{"compound": "ScAl4InN6", "space_group": "C2/m, no. 12", "method": "DFT (PBEsol)", "hole effective mass mh* harmonically averaged over directions [m₀]": 0.474, "ΔH_mix relative to Sc5InN6 (C2/m) and Al5InN6 (C2/m) [meV atom⁻¹]": 30.56}
{"compound": "orthorhombic CaCl2", "space_group": "Pnnm, no. 58", "system": "(010) face, 9.7 Å thick layer", "method": "r2SCAN meta-GGA", "surface energy [J m⁻²]": 0.32}
{"compound": "MgInAlO4", "space_group": "Imma, no. 74", "system": "neutral O vacancy defect (next to 2 Al, 1 In and 1 Mg), pure-element reservoirs, 28-atom supercell", "method": "MACE-MPA-0 (machine-learned potential)", "E_f [eV]": 5.39}
{"compound": "Ag10SbPS8", "space_group": "Cm, no. 8", "method": "PBE+rVV10L", "remark": "doubtful: it includes the strain energy of another functional's geometry", "ΔH_mix relative to Ag5SbS4 (Cmc21) and Ag5PS4 (Cmc21) [meV atom⁻¹]": 2.757}
{"compound": "NbWSe2S2", "space_group": "P3m1, no. 156", "system": "neutral Se vacancy defect (next to 3 W), cell size N_atoms = 24", "method": "GFN1-xTB (tight binding)", "average DOS within approximately ±0.4 eV of the Fermi level [states/eV per atom]": 0.559}
{"compound": "B2NP", "space_group": "P3m1, no. 156", "system": "(11-20) face, 10.1 Å thick layer", "method": "HSE06 hybrid DFT", "computed electronic band gap [eV]": 1.25}
{"compound": "chalcopyrite LiInTe2", "space_group": "I-42d, no. 122", "system": "(110) face, 4.6 Å thick layer", "method": "rev-vdW-DF2", "remark": "doubtful: it includes the strain energy of another functional's geometry", "surface energy [J m⁻²]": 0.30}
{"compound": "Hg4SeS3", "space_group": "P-43m", "method": "Stillinger-Weber (force field)", "V/N [Å3/atom]": 25.8}
{"compound": "Pd3Ni", "space_group": "C2/c", "method": "MACE-MPA-0 (machine-learned potential)", "lowest q = 0 optical phonon frequency ν_opt (minus sign if imaginary) [cm-1]": 74.55}
{"compound": "Al3AsP2", "space_group": "P3m1, no. 156", "system": "Sn-for-P substitution (site 1 of 2), substitution level 1/18", "method": "DFT (PBEsol)", "computed largest eigenvalue gap in the neighborhood of the Fermi level [eV]": 0.621, "computed energy gap between occupied and unoccupied states [eV]": 0.000}
{"compound": "VS2", "space_group": "P-3m1, no. 164", "system": "isolated sheet, 3-layer", "method": "PBE+D3(BJ)", "nearest-neighbor distance averaged over all atoms [Å]": 2.331, "geometric thickness (center to center of the outermost atoms) [Å]": 14.20, "average interlayer spacing [Å]": 5.618}
{"compound": "ordered CaCl1.5Br0.5", "space_group": "P-6m2, no. 187", "system": "(11-20) face, 9.4 Å thick layer", "method": "DFT (PBEsol)", "nearest-neighbor distance averaged over all atoms [Å]": 2.646, "geometric slab thickness excluding atomic radii [Å]": 8.711, "closest atom–atom distance [Å]": 2.551}
{"compound": "ordered SnS1.5Te0.5", "space_group": "R-3m, no. 166", "system": "Cl-for-Te substitution, substitution level 1/4", "method": "DFT (PBEsol)", "substitution energy [eV]": -1.19}
{"compound": "K2Au3", "space_group": "Immm", "method": "r²SCAN+D4", "remark": "doubtful: it includes the strain energy of another functional's geometry", "ΔEf [eV/atom]": -0.33}
{"compound": "wurtzite CdTe", "space_group": "P63mc", "system": "(10-10) surface, 12.1 Å film", "method": "BLYP", "IP [eV]": 5.05, "experimental value": "CdTe (F-43m): ionisation energy = 5.8 eV"}
{"compound": "AgCl", "space_group": "P63mc, no. 186", "system": "(10-10) face, 10.9 Å thick layer", "method": "DFT (PBEsol)", "surface energy [J m⁻²]": 0.01}